Calculated properties

Q: What does PET-MAD-S 1.6 (machine-learned potential) give for a (110)-oriented surface of scandium indium nitride (ScInN$_2$) (P4/mmm) (9.1 Å thin film)?
A: The surface energy is 1.12 J/m2.

Q: What does DFT-PBE give for a (100)-oriented surface of scandium indium nitride (Sc$_5$InN$_6$) (C2/m) (14.3 Å thin film) (remark: doubtful: it includes the strain energy of another functional's geometry)?
A: The surface energy is 2.65 J/m2.